Compound & Symmetry & Functional & Electron-phonon coupling λ with 0.05 electrons per atom in r2SCAN & Logarithmic mean energy of the phonons that couple with 0.05 electrons per atom in r2SCAN [meV] & Superconducting temperature by anisotropic theory with 0.05 electrons per atom in r2SCAN [K] & Superconducting temperature with 0.05 electrons per atom in r2SCAN [K] \\
\hline
Si2Se & Cmcm & r2SCAN & 0.34 & 17.4 & 0.2 & 0.2 \\